{"formula": "bixbyite-type Y2O3(111) prefluorinated with 3.1 F/nm² in bridge sites, after uptake of 2.1 HF/nm²", "case": "removal of one surface atom as H2O(g), A = 1.94 nm² per surface cell", "xc": "rev-vdW-DF2//r2SCAN+rVV10", "remark": "not checked against measurements; an upper bound", "energy of removal at the most favourable site found, using surface ligands where any are needed [eV]": 1.52}
{"formula": "anatase TiO2:Sb (I41/amd) with Sb_Ti on 3.12% of Ti sites, 9.1×10²⁰ cm⁻³", "case": "neutral dopants arranged periodically, fixed undoped r2SCAN cell, without spin-orbit interaction", "xc": "TASK on r2SCAN geometries", "remark": "the same calculation in HSE06 missed its lab check", "calculated bandgap shift upon doping, measured between the host-like band edges [eV]": 0.124}
{"formula": "tantalum substituted for aluminum at the symmetrical Σ11 (113)[1-10] tilt boundary in Al3Sc with the L1_2 structure", "case": "solute coverage of one atom per 1.11 nm²", "xc": "RPBE", "remark": "not checked against measurements", "solute segregation energy to the energetically preferred site from a substitutional site in bulk Al3Sc (negative if bound) [eV]": -0.24}
{"formula": "HfSiO4 (hafnium orthosilicate)", "sg": "I41/amd, tetragonal", "case": "titanium replacing hafnium next to lanthanum replacing hafnium, most favourable atomic arrangement for each defect charge", "xc": "HSE06", "remark": "the supercell may bias an open shell's anisotropy; not checked against measurements", "slope of the defect formation energy versus biaxial strain in the (001) plane (tensile positive) for charge state 0 [meV/%]": -182, "strain sensitivity of the defect formation energy under [100] uniaxial tensile stress, signed minimum over orientations (q = 0) [meV/%]": -110, "highest slope of formation energy vs. tensile strain among defect orientations, uniaxial stress along [100], charge 0 [meV/%]": -62}
{"formula": "the reaction N2O* → N2* + O* on Rh(111) precovered with 3.0 PF3 per nm²", "case": "1.01 nm² cell", "xc": "harmonic transition-state theory on RPBE//rev-vdW-DF2", "log10 of the forward rate constant in s⁻¹ at 200 °C": 6.9, "log10 of the forward rate constant in s⁻¹ at 300 °C": 7.8, "log10 of the forward rate constant in s⁻¹ at 400 °C": 8.4, "log10(k_rev/s⁻¹) at 300 °C, per site at unit coverages": -11.7, "log10 of the unblocked reaction probability per gas-surface encounter at 300 °C (no blocking by the layer)": -7.7}
{"formula": "Nb/N co-doped SrZrO3 perovskite (1 Nb replacing Zr and 1 N replacing O per 8 f.u.)", "case": "most stable configuration found, fully relaxed, P1 symmetry, pseudocubic a ≤ b ≤ c, clamped single-domain values at 0 K", "xc": "r2SCAN+rVV10 with PBEsol's Born charges and ε∞", "remark": "this method missed its lab check; the cell is polar, so this may be a frozen ferroelectric's response", "smallest eigenvalue of the static dielectric tensor": 32.8, "intermediate principal static relative permittivity": 38.3, "largest principal static dielectric constant": 41.8}
{"formula": "layered hexagonal (held flat) AlN with Zr on 6.25% of the cation sites and compensating vacancies on 2.08% of the cation sites", "case": "clamped to the wurtzite phase's (0001) plane at -1% biaxial strain, one quasi-random Al44Zr3N48 cell", "xc": "r2SCAN+rVV10", "remark": "not checked against measurements", "a lattice parameter [Å]": 3.117, "cell parameter c [Å]": 4.501}
{"formula": "baddeleyite-type hafnium dioxide", "case": "tungsten replacing hafnium next to scandium replacing hafnium, spin-1/2 center with charge +2 and roughly C1 symmetry", "xc": "DD-PBE0 on HSE06 geometries", "total spin population on the Hf atoms [electrons]": -0.03, "total spin population on the O atoms [electrons]": 1.04, "total spin population on the Sc atoms [electrons]": -0.01, "total spin population on the W atoms [electrons]": 0.00}
{"formula": "In-Ga-O in the amorphous phase (In:Ga at. ratio 1:1)", "case": "Ga atom (bonded to 4 O at 1.85 to 1.87 Å), non-defective cell, melt-quench realization 5", "xc": "r²SCAN", "remark": "such values missed their lab check; a learned potential made the glass; the sign means little, as η is near 1", "⁷¹Ga QCC (C_Q) [MHz]": -10.4, "electric field gradient asymmetry parameter": 0.97}
{"formula": "amorphous multicomponent oxide with In, Ga and Zn cations in a mole ratio of 2:3:1", "case": "O atom (neighbours Ga at 1.95 Å (which has 5 O), In at 2.09 Å (4 O), In at 2.32 Å (5 O), In at 2.39 Å (6 O); 2.66 Å from the defect) at an O vacancy holding one H (charge +1; as H on metal; the missing O was bonded to 2 In and 2 Ga; nearest metals Ga at 1.9 Å, Ga at 2.2 Å, In at 2.4 Å, In at 2.4 Å and Zn at 3.5 Å)", "xc": "LAK on r2SCAN geometries", "remark": "such values missed their lab check; a learned potential made the glass", "NQCC C_Q for ¹⁷O [MHz]": -1.61, "electric field gradient asymmetry parameter": 0.72}
{"formula": "a Ge dangling bond (backed by two Ge and one O) near the interface of GeO2 on Ge(001)", "case": "0.9 Å into the Ge from interface 1, total charge -1, reaction: Ge-H → H in one of that atom's back bonds", "xc": "HSE06", "remark": "one path at one site in one model; a carrier stays in the bands, so the reacting atoms have another charge; not checked against measurements", "Ea (forward) [eV]": 1.42, "barrier height for the reverse reaction [eV]": 0.61, "energy of the final state relative to the initial state [eV]": 0.81}
{"formula": "CH3CH2OH adsorbed at Ru(0001) with 1.9 nm⁻² of pre-adsorbed chd", "case": "1.59 nm² cell, chd: 1,3-cyclohexadiene", "xc": "rev-vdW-DF2", "remark": "this method missed its lab check on clean surfaces; the clean surface's cell may differ in width", "weakening of adsorption relative to the clean surface (positive if weaker) [eV]": 0.16}
{"formula": "elementary step N2H4(ad) → NH2NH(ad) + H(ad) on acac-modified Ir(111) (ligand density 3.1 nm⁻²)", "case": "1.61 nm² cell, acac: acetylacetonate", "xc": "rev-vdW-DF2", "remark": "not checked against measurements; the layer rearranges into a higher form than its reference, and a lower one may exist; the layer rearranges into a lower form than its reference; the layer has a lower arrangement that the search missed; the search may have missed a lower arrangement of the layer", "ΔE of reaction with adsorbates at infinite separation [eV]": 0.40}
{"formula": "In-Zn-O in the amorphous phase (In:Zn at. ratio 1:2)", "case": "Zn atom (bonded to 4 O; 3.31 Å from the defect) at interstitial H (charge -1; as H on metal; nearest metals Zn at 1.6 Å, In at 1.8 Å, Zn at 2.3 Å, Zn at 3.3 Å and In at 3.4 Å)", "xc": "r²SCAN", "remark": "not checked against measurements; a learned potential made the glass; usually not the lowest form at this charge; without the cell's charged background, about 0.2 eV higher per unit of positive charge; with the core hole its sign may differ", "initial-state Zn 1s core-level binding energy shift relative to the Zn average in the defect-free film [eV]": -0.40, "initial-state Zn 1s core-level shift (CLS) from the same atom's binding energy in the pristine structure [eV]": 0.04}
{"formula": "Cu_1 on Au(100)", "xc": "transition-state theory on r2SCAN+rVV10", "remark": "this method missed its lab check on barriers; the prefactor is assumed, and may be tenfold off", "atomic exchange rate per path, adatom with surface atom, at 25 °C [s⁻¹]": 1.8e+07, "atomic exchange rate per path, adatom with surface atom, at 100 °C [s⁻¹]": 2.2e+08, "atomic exchange rate per path, adatom with surface atom, at 250 °C [s⁻¹]": 3.7e+09, "atomic exchange rate per path, adatom with surface atom, at 400 °C [s⁻¹]": 1.8e+10}
{"formula": "H_i defect in amorphous In-Ga-Zn oxide, cation ratio In:Ga:Zn = 3:1:1", "case": "structure 5, 168 atoms per cell, EF = EC, μ = ½E(H2)", "xc": "r²SCAN", "remark": "a learned potential made the glass; the activation energy is too high, to judge by measurements", "E_f + Em (lowest formation energy, long-range migration barrier), q = +1 [eV]": -0.08}
{"formula": "hydroxylated (101) face of α-cristobalite SiO2 with 4.9 OH nm⁻² present as single silanols", "case": "band of the Si-O stretch of OH bonded to Si (mixed with the motion of the slab's own bonds; the highest in wavenumber of 3 such; one mode per cell) at the reacting site after the step O-H* + SiPh(OMe)3 → O-SiPh(OMe)2* + MeOH, A_cell = 1.6 nm²", "xc": "rev-vdW-DF2", "remark": "not checked against measurements; the product may have lower forms", "IR intensity per cell from the dynamic dipole normal to the surface [km/mol]": 12}
{"formula": "SiO2/Si(001) stack compressed biaxially by 1.5%", "case": "added O atom (bonded to 2 Si at 1.62 to 1.65 Å with an angle of 131°; 0.1 Å into the Si from the interface) at interstitial O (charge 0; 0.1 Å into the Si from the interface) in a stack", "xc": "PBEsol ΔSCF on HSE06 geometries", "remark": "atoms' shifts narrowly missed their lab check; one small model of the interface; includes this model's interface dipole", "O 1s chemical shift from the average binding energy in the bulk-like region of the amorphous SiO2 in the absence of the defect [eV]": -1.07, "ΔE_init(O 1s) relative to the mean binding energy inside defect-free a-SiO2 [eV]": 0.01, "final-state relaxation component of the oxygen 1s photoemission shift from the average line inside the amorphous SiO2 before the defect is introduced [eV]": -1.08}
{"formula": "α-Al2O3", "sg": "R-3c", "case": "Mo on Al's site, charge +1, spin 1, about C1 symmetry, nucleus: Al with 6 O at 1.85 to 1.97 Å, 3.27 Å from the atom with the most spin", "xc": "PBEsol on HSE06 geometries", "aluminum-27 nuclear quadrupole coupling eQV_zz/h [MHz]": 1.48, "site spin magnetisation (Voronoi-cell integration) [electrons]": 0.005}
{"formula": "PtF6 adsorbed on Si-terminated PtSi(011) (axes b < a < c) precovered with 3.8 N(CH3)2 per nm²", "case": "1.58 nm² cell", "xc": "rev-vdW-DF2", "remark": "includes a transfer of charge that depends on the cell, and is probably overstated; an adsorbed state may be short-lived; only a state on top of the layer, and a chemisorbed one may have been missed", "net QTAIM charge on the adsorbate [e]": -1.36, "Δφ on adsorption [eV]": 2.85, "largest harmonic frequency of the adsorbed species [1/cm]": 607}
{"formula": "Ge (germanium)", "case": "iridium at a substitutional site, -1 charge state, 1 × 10²⁰ defects per cm³, excluding phonon scattering by free carriers", "xc": "r2SCAN + T-matrix and Boltzmann transport", "remark": "this method missed its lab check on dopants that give free carriers; rough, as its electronic state depends on the k-points", "average phonon-defect scattering rate at 0.5 THz [ns⁻¹]": 2.1, "average phonon-defect scattering rate at 1 THz [ns⁻¹]": 490, "average phonon-defect scattering rate at 1.5 THz [ns⁻¹]": 41, "average phonon-defect scattering rate at 2 THz [ns⁻¹]": 84, "average phonon-defect scattering rate at 3 THz [ns⁻¹]": 67, "average phonon-defect scattering rate at 4 THz [ns⁻¹]": 23}
{"formula": "H-terminated Si(100)-(2×1) (one H per dimer atom)", "case": "band of the symmetric C-H stretch of CH3 bonded to C (mixed with the antisymmetric C-H stretch of CH3 bonded to O; 2 modes per cell) at the reacting site after the step Si-H* + Hf(MeCp)2Me(OMe) → Si-Hf(MeCp)2(OMe)* + CH4, A_cell = 1.2 nm²", "xc": "GGA-PBEsol", "remark": "the product may have lower forms", "average bond length for the stretching mode [Å]": 1.104}
{"formula": "gaseous HfF3(NH2)", "case": "name: amidotrifluorohafnium", "xc": "binary-encounter-Bethe (BEB) theory on G0W0 levels//ωB97X-D3(BJ)", "remark": "not checked against measurements", "total electron-impact ionization cross section at 12 eV [Å²]": 0.123, "total electron-impact ionization cross section at 15 eV [Å²]": 0.467, "total electron-impact ionization cross section at 20 eV [Å²]": 2.28, "total electron-impact ionization cross section at 30 eV [Å²]": 5.28, "total electron-impact ionization cross section at 50 eV [Å²]": 8.29, "total electron-impact ionization cross section at 70 eV [Å²]": 9.49}
{"formula": "gaseous CoCp(chd)⁻", "case": "doublet, anion of: (1,3-cyclohexadiene)(cyclopentadienyl)cobalt", "xc": "ωB97X-D3(BJ)", "Hirshfeld partial charge on cobalt [e]": 0.06, "Hirshfeld fragment charge of Cp [e]": -0.46, "Hirshfeld charge on the 1,3-cyclohexadiene ligand [e]": -0.61, "Hirshfeld spin on Co": 1.14, "cyclopentadienyl ligand spin population from Hirshfeld analysis": 0.08, "Hirshfeld spin population on the 1,3-cyclohexadiene ligand": -0.21}
{"formula": "clean rutile TiO2 (110) surface", "case": "ordered monolayer of the carboxylic acid C19H38O2 (R-COOH → RCOO* + H*, R = octadecyl, H* on a surface anion), 2.61 × 10¹⁴ molecules/cm², 1 per cell", "xc": "optB88-vdW on rev-vdW-DF2 geometries", "remark": "not checked against measurements; sensitive to the slab's thickness", "monolayer formation energy per molecule from the uncoated substrate and the vapor (negative values favorable) [eV]": -3.79}
{"formula": "ZnS in the cubic F-43m structure with 1.56% of the S atoms replaced by Cl (4.0×10²⁰ cm⁻³)", "case": "neutral dopants arranged periodically, fixed undoped r2SCAN cell, without spin-orbit interaction", "xc": "TASK on r2SCAN geometries", "remark": "not checked against measurements", "Fermi energy EF above the conduction-band minimum (CBM) [eV]": 0.621}
{"formula": "GaN (gallium(III) nitride)", "sg": "P63mc, hexagonal", "case": "H_i at a pure-edge threading dislocation with b = 1/3⟨11-20⟩, Burgers vector 1/3⟨11-20⟩, line along [0001], glide plane (1-100), core structure: 8 ring, one defect per 10.4 Å of line", "xc": "r²SCAN", "remark": "not checked against measurements", "core-site defect level (+1/0) above bulk Ev [eV]": 1.43, "core-site defect level (0/-1) above bulk Ev [eV]": 1.63, "+1/-1 charge-state transition energy in the bulk crystal, away from the dislocation, referenced to the bulk valence band edge [eV]": 2.22}
{"formula": "bare Mo(110)", "case": "I atom (bonded to Ti, and to 3 Mo of the surface; one of 2 alike) of intact adsorbed TiI4, coverage 0.89 per nm²", "xc": "r2SCAN+rVV10", "remark": "partly dissociated, with a bond stretched by over 18%; at best metastable, as a reacted form is lower", "iodine–titanium bond length [Å]": 3.01, "length of the shortest bond from iodine to surface molybdenum [Å]": 2.84, "largest I(adsorbate)–Mo(surface) bond distance [Å]": 2.93, "vertical position with respect to the top non-H surface atom prior to adsorption [Å]": 2.4}
{"formula": "AlN (aluminium nitride)", "case": "calcium replacing aluminum next to calcium replacing aluminum, charge 0, spin 1, about C1 symmetry, nucleus: N with 2 Al at 1.84 to 1.85 Å and 2 Ca at 2.21 to 2.27 Å, with the most spin", "xc": "HSE06", "smallest-magnitude principal value of the ¹⁴N hyperfine tensor [MHz]": -8.42, "nitrogen-14 hyperfine interaction tensor eigenvalue with the middle absolute value [MHz]": -8.80, "largest-magnitude principal value of the ¹⁴N hyperfine tensor [MHz]": 45.4, "core spin-polarisation contribution to the ¹⁴N Fermi contact term [MHz]": -17.9}
{"formula": "Pt on Si's site near the interface of SiO2 on Si0.75Ge0.25(001) strained to Si", "case": "3.4 Å into the Si0.75Ge0.25 from interface 1", "xc": "r²SCAN", "remark": "one site in one model; one charge is only metastable", "(+1/0) charge transition level above the VBM of Si0.75Ge0.25 [eV]": -0.31, "(-1/-2) charge transition level above the VBM of Si0.75Ge0.25 [eV]": 0.80}
{"formula": "GaNi", "sg": "Pm-3m, cubic", "case": "cleavage along the (100) plane, stepped cut, 4.07 × 4.07 Å cell", "xc": "r²SCAN", "remark": "not checked against measurements; r2SCAN probably overstates the clean faces' magnetism", "work of cleavage into two relaxed surfaces with the energetically most favourable structure found at the r2SCAN level [J m⁻²]": 3.56}
{"formula": "ZnInGaO4 (IGZO)", "sg": "R3m, rhombohedral", "case": "platinum replacing gallium, modelled as ordered, net defect charge -1 e, off-centre relaxation of Pt, scattering by free carriers omitted, mean over directions", "xc": "HSE06 (partly with r2SCAN force constants) + T-matrix and Boltzmann transport", "remark": "the same calculation in r2SCAN missed its lab check on dopants that give free carriers; the defect's scattering is probably a little low; the real, disordered material conducts heat much less well", "defect concentration for a 10% reduction in lattice thermal conductivity at room temperature [per cm³]": 2e+19, "defect concentration for a 50% reduction in lattice thermal conductivity at room temperature [per cm³]": 4.1e+20}